Computed values

[PBEsol on HSE06 geometries] α-quartz germania, Mg replacing Ge, charge -1, spin 1/2, about C2 symmetry, nucleus: Ge with 4 O at 1.74 to 1.76 Å, 1.74 Å from the atom with the most spin, mean of 2 alike (remark: the isotropic part lacks core polarization): isotropic ⁷³Ge hyperfine coupling a = 13.3 MHz, axial ⁷³Ge hyperfine coupling b (A∥ = a + 2b) = -0.22 MHz
[detailed balance with unit sticking on rev-vdW-DF2] SiCl3N(CH3)2 on Si/Ti-terminated Ti5Si3(0001) (remark: this method missed its lab check on binding energies; the program warned about an electronic state; some starts fell apart, so it may be short-lived): log10 of the desorption rate constant in s⁻¹ (200 °C) = 7.7, log10 of the desorption rate constant in s⁻¹ (300 °C) = 9.6, log10 of the desorption rate constant in s⁻¹ (400 °C) = 10.9
[rev-vdW-DF2] transition-state structure for H diffusing into the Pd(111) slab, the least strongly bound of 15.1 H/nm² adsorbed atoms (9 per cell), the others staying on the surface, on the path between its preferred site in the top 2.15 Å and its preferred site 2.15 to 4.3 Å below the surface: vibrational frequency of H in the fixed host (lower of two modes across the path) = 1411 cm⁻¹, vibrational frequency of H in the fixed host (higher of two modes across the path) = 1414 cm⁻¹
[r²SCAN] amorphous In-Zn mixed oxide with a molar In-to-Zn ratio of 1:3, Zn atom (bonded to 4 O; 2.48 Å from the defect) at an O vacancy (charge +2; the missing O was bonded to 1 In and 3 Zn; nearest metals Zn at 2.3 Å, Zn at 2.3 Å, Zn at 2.5 Å, In at 2.5 Å and Zn at 3.1 Å) (remark: such values missed their lab check; a learned potential made the glass; includes a lasting rearrangement of the glass): quadrupole coupling C_Q of ⁶⁷Zn = 39.1 MHz, field-gradient asymmetry η = 0.15
[r²SCAN] wurtzite GaN [P63mc], Ca on Ga's site next to P on N's site, net spin 0 μB at charge +3 and 1 μB at charge +2, in a metastable form at charge +3 (remark: it has rearranged away from the named sites; one charge is never the lowest (negative U); the same atoms are lower as another defect; one charge would lose its carrier to a band; this method missed its lab check): transition level above valence band (+3/+2) = -0.28 eV, transition level below conduction band (+3/+2) = 2.64 eV
[r²SCAN] interstitial B at the Σ3 (112)[1-10] symmetric tilt grain boundary in fluorite CoSi2, one solute atom per 1.04 nm² (remark: not checked against measurements; it's nearly two separate defects in one place; the fracture surfaces are metastable; the host has moments that may be an artifact): Rice-Wang change in the work of separation per solute atom (negative if embrittling) (solute left where the cleavage finds it) = 0.38 eV, change in the work of separation per area (solute left where the cleavage finds it) = 0.06 J/m², free-surface segregation energy from its most stable form, which pushes one Co off its site into an interstice, in bulk CoSi2 (negative if bound) (solute left where the cleavage finds it) = 0.17 eV
[RPBE on r²SCAN+rVV10 geometries] Rh(111)/Pca2_1-Hf0.5Zr0.5O2(111)/Rh(111) junction in short circuit, 6 cation planes thick, ordered alloy, fcc Rh strained to fit the film, abrupt single-domain model, polarization counted from cubic fluorite, with 1/2 H added for each outermost cation at its top interface, polarized away from the top interface (remark: not checked against measurements): shift of the top interface's electron barrier from the stoichiometric interface's = 0.10 eV
[r²SCAN+rVV10//rev-vdW-DF2] CH3C(CH2)NH(a) → CH2C(CH2)NH(a) + H(a) on HfN(100)-Hf/N (remark: not checked against measurements): reaction energy (each species adsorbed separately) = -0.43 eV
[PBEsol on rescaled r²SCAN geometries] silver [Fm-3m], free-standing wire, 2.29 nm across and running along [110],, 69-atom repeat unit, axial transport at 300 K (remark: not checked against measurements): ballistic conductance = 46.4 G₀, ballistic conductance per cross-sectional area = 0.896 ×10¹⁵ S/m², ratio to the bulk's ballistic conductance per area = 0.969, ratio to the bulk's conductivity (at the same constant relaxation time) = 0.876
[RPBE//rev-vdW-DF2] reaction Ru(hfac)2(CO)2* → Ru(hfac)(CO)2* + hfac* on Ru(0001) precovered with 15.7 Zn per nm², 1.59 nm² cell, hfac: hexafluoroacetylacetonate (remark: the clean surface was searched harder than the layer; DFT didn't follow the whole path; it binds differently on the clean surface; the clean surface's value is doubtful): energy of the transition state less that on the clean surface, both relative to the gas = 1.25 eV
[r²SCAN on HSE06 geometries] monoclinic zirconium dioxide, Ga replacing Zr paired with Cl replacing O, charge +1, spin 1/2, on the O site with 3 Zr at a mean 2.09 Å, about C1 symmetry, nucleus: O with 1 Ga at 2.07 Å and 3 Zr at 2.26 to 2.30 Å, 2.63 Å from the atom with the most spin (remark: this charge is never the stable one): quadrupole coupling eQVzz/h of ¹⁷O = -2.40 MHz, net spin on the atom (in its Voronoi cell) = 0.025 electrons
[r²SCAN+rVV10] one Sn atom on free-standing monolayer 1H-MoTe2 with one Te vacancy in the upper face, where it lands from below: Bader charge of Sn = 0.65 e, Hirshfeld moment of Sn = 0.02 μB, net spin moment = 2 μB, shortest Sn-Te distance = 2.87 Å